First-principles data

We ran r²SCAN on EuHgPb [P63mc] and found that its energy of formation is -0.58 eV per atom.

We ran r²SCAN on AcP5 [P21/m] and found that its energy of formation is -0.69 eV per atom.

When cubic K2Ca2(SO4)3 is calculated with r²SCAN, the energy of formation is -2.25 eV per atom.

We ran r²SCAN on full-Heusler YPd2Sn and found that its energy of formation is -0.89 eV per atom.

We ran r²SCAN on MgPd5Cu4 [P4/mmm, tetragonal] and found that its energy of formation is -0.27 eV per atom.

When La4Te3S4 [C2/m] is calculated with r2SCAN+rVV10, the energy of formation is -2.11 eV per atom.

We ran r²SCAN on Sc5CAs2 [Pbam, orthorhombic] and found that its energy of formation is -1.03 eV per atom.

When Ag2V2O7 [C2/c, monoclinic] is calculated with r²SCAN, the energy of formation is -1.64 eV per atom.